Q: What does r²SCAN+rVV10 give for Y4AsTe2Se [P2/m, #10]?
A: The arsenic electric field gradient (Vzz) is -0.43 ×10²¹ V/m², the η of the EFG at As is 0.91, the As quadrupolar coupling magnitude is 3.20 MHz, the maximum arsenic nuclear quadrupole resonance (NQR) frequency is 1.81 MHz, the selenium electric field gradient (Vzz) is 0.87 ×10²¹ V/m² and the η of the EFG at Se is 0.27.